compound, symmetry, system, functional, Bader charge of the Ag atom (defect charge +1) [e], Bader charge of the Ag atom (defect charge 0) [e], Bader charge of the Ag atom (defect charge -1) [e], Bader charge of the Ag atom (defect charge -2) [e], Bader charge of the Ag atom (defect charge -3) [e]
HfZrO4, P21, "Ag on Hf's site, an ordered alloy", r²SCAN, 1.46, 1.35, 1.24, 1.05, 0.70